Calculated properties

lead aluminum tantalum oxide (Pb2AlTaO6) [Fm-3m]
functional: SCAN+rVV10
volume per atom: 11.9 Å³/atom